Computed values

* Cu(NO3)2 (P21/c), scheme: MBD-FI, parts: layers: HSE06+MBD-FI (on r²SCAN+U+rVV10's structures) HSE06+MBD-FI exfoliation energy 6.5 meV/Å^2
* MnSi2O6 (P-1, #2), scheme: MBD-FI, parts: layers: HSE06+MBD-FI (on r²SCAN+U+rVV10's structures) HSE06+MBD-FI exfoliation energy 11.3 meV/Å^2
* V2Mo2O11 (R-3m, #166), scheme: MBD-FI, parts: layers: HSE06+MBD-FI (on r²SCAN+rVV10's structures) HSE06+MBD-FI exfoliation energy 36.3 meV/Å^2
* VTeO4F (P21), scheme: MBD-FI, parts: layers: HSE06+MBD-FI (on r²SCAN+rVV10's structures) HSE06+MBD-FI exfoliation energy 21.5 meV/Å^2